Q: What does a mean-field microkinetic model on r2SCAN+rVV10//rev-vdW-DF2 (worse than guessing on published processes) give for thermal ALD of Ni2Al3 on Al-terminated Ni2Al3(10-11) from Ni(dmap)2, then AlH(CH3)2 (doses: 10 Pa for 2 s then 100 Pa for 10 s, with 5 s purges, dmap: 1-dimethylamino-2-propoxide) (remark: this model missed its lab check; growth from the precursor alone may be false; the precursor already loosens a ligand as it lands; the model has no sink for the precursor's carbon, so any that stays limits growth; saturation is unsure, as dense layers rebuild the surface; the cycles deposit an excess of the co-reactant's metal, with solid C favoured; the co-reactant alone keeps depositing its own metal)?
A: The net Al deposition per ALD cycle at 400 °C is 18000 atoms/nm² and the net Ni deposition per ALD cycle at 400 °C is 0.00 atoms/nm².

Task: estimate the result of a mean-field microkinetic model on rev-vdW-DF2 (worse than guessing on published processes) for RuAl deposition by thermal ALD with successive exposures of aluminum-terminated RuAl(100) to Ru(C5H7O2)3, Al(CH₃)₂Cl and H₂ (doses: 10 Pa for 2 s then 100 Pa for 10 s then 100 Pa for 10 s, with 5 s purges, acac: acetylacetonate) (remark: this model missed its lab check; the model has no sink for the precursor's carbon, so any that stays limits growth; saturation is unsure, as dense layers rebuild the surface; no growth of RuAl, with solid Al2O3 favoured; that may be false, as this functional puts deposition too far uphill).
Answer: net Al deposition per ALD cycle at 300 °C 0.0084 atoms/nm² and net Ru deposition per ALD cycle at 300 °C 0.00 atoms/nm²

Q: What does a mean-field microkinetic model on rev-vdW-DF2 (worse than guessing on published processes) give for thermal ALD of Al3Sc on Al/Sc-terminated Al3Sc(111) from Sc(MeCp)3, then Al(CH3)2Cl, then H2 (doses: 10 Pa for 2 s then 100 Pa for 10 s then 100 Pa for 10 s, with 5 s purges) (remark: this model missed its lab check; growth from the precursor alone may be false; the precursor already loosens a ligand as it lands; the model has no sink for the precursor's carbon, so any that stays limits growth; the cycles deposit an excess of the co-reactant's metal, with solid C favoured; the co-reactant alone keeps depositing its own metal)?
A: The net Al deposition per ALD cycle at 400 °C is 2.5 atoms/nm².

Task: estimate the result of a mean-field microkinetic model on optB88-vdW//rev-vdW-DF2 (worse than guessing on published processes) for thermal ALD of ZrAl3 on Al-terminated D023-ZrAl3(110) from Zr(CH3O)(MeCp)2(CH3), then Al(CH3CH(CH2)CH3)3 (doses: 10 Pa for 2 s then 100 Pa for 10 s, with 5 s purges) (remark: this model missed its lab check; the model has no sink for the precursor's carbon, so any that stays limits growth; the cycles deposit an excess of the co-reactant's metal, with solid C favoured; the co-reactant alone keeps depositing its own metal).
Answer: net Al deposition per ALD cycle at 200 °C 1.8 atoms/nm² and net Zr deposition per ALD cycle at 200 °C 0.00 atoms/nm²

Q: What does a mean-field microkinetic model on rev-vdW-DF2 (worse than guessing on published processes) give for thermal ALD of CuAl2 on Al/Cu-terminated θ-CuAl2(101) from [Cu(iPr-amd)]2, then AlI3, then H2 (doses: 10 Pa for 2 s then 100 Pa for 10 s then 100 Pa for 10 s, with 5 s purges, iPr-amd: N,N'-diisopropylacetamidinate) (remark: this model missed its lab check; growth from the precursor alone may be false; the precursor already loosens a ligand as it lands; the model has no sink for the precursor's carbon, so any that stays limits growth; saturation is unsure, as dense layers rebuild the surface; no growth of CuAl2, with solid AlN favoured; that may be false, as this functional puts deposition too far uphill)?
A: The net Al deposition per ALD cycle at 300 °C is 0.00 atoms/nm² and the net Cu deposition per ALD cycle at 300 °C is 0.020 atoms/nm².